With DFT (r2SCAN), we obtain for an Y dopant on a B site (Y_B) in zinc-blende boron monoarsenide (remark: this charge state isn't settled) a distance from the Y atom to its nearest neighbour, As (charge +2) of 2.48 Å, a displacement of the Y atom from the lattice site (charge +2) of 0.91 Å, a distance from the Y atom to its nearest neighbour, As (charge +1) of 2.50 Å, a displacement of the Y atom from the lattice site (charge +1) of 0.88 Å, a distance from the Y atom to its nearest neighbour, As (charge 0) of 2.44 Å and a displacement of the Y atom from the lattice site (charge 0) of 1.05 Å.

Calculations on an Y dopant on an Al site (Y_Al) in ordered In0.75Al0.25As (P-43m, No. 215) (atomically ordered alloy) with DD-RSH-CAM yield a distance from the Y atom to its nearest neighbour, As (charge 0) of 2.75 Å and a displacement of the Y atom from the lattice site (charge 0) of 0.03 Å.